First-principles data

| crystal | space group | case | theory | remark | result |
|---|---|---|---|---|---|
| AlIn5P3Sb3 | Cm, monoclinic | Sn_{Sb} (next to 4 In), substitution level 1/9 | HSE06 hybrid DFT | - | calculated HOMO-LUMO energy gap ΔEHL 0.000 eV |
| ordered ZnS0.75Te0.25 | R3m, rhombohedral | neutral Vac_{S} (site 1 of 3), 32-atom supercell | SCAN+rVV10 | - | calculated HOMO-LUMO energy gap ΔEHL 0.078 eV |
| ordered W0.5Mo0.5S1.25Se0.75 | Cm, monoclinic | Sb_{S} (site 5 of 5), 20% Sb-doped | GFN1-xTB (tight binding) | - | calculated HOMO-LUMO energy gap ΔEHL 0.000 eV |
| Cs2H2S4Th | P-1, triclinic | Br_{S} (next to 2 Th), substitution level 1/16 | r²SCAN+D4 | - | calculated HOMO-LUMO energy gap ΔEHL 0.000 eV |
| Sn5Ge2Si9 | P1 | - | DFT-LDA | - | calculated HOMO-LUMO energy gap ΔEHL 0.000 eV |
| HgO (mercuric oxide) | C2/c, monoclinic | Ag_{Hg}, substitution level 1/18 | rVV10 | doubtful: it relaxed to a cell whose proportions differ from the given one's by over 8% | calculated HOMO-LUMO energy gap ΔEHL 0.155 eV |
| beta-molybdenum disilicide | - | Fe_{Mo}, substitution level 1/9 | HSE06 hybrid DFT | - | calculated HOMO-LUMO energy gap ΔEHL 0.058 eV; net spin magnetisation per cell 2 Bohr magnetons; max. atomic spin moment ms 2.608 Bohr magnetons |
| ordered In0.5Ga0.25Al0.25As | P3m1, trigonal | Zn_{Al}, substitution level 1/4 | DFT-LDA | - | calculated HOMO-LUMO energy gap ΔEHL 0.000 eV |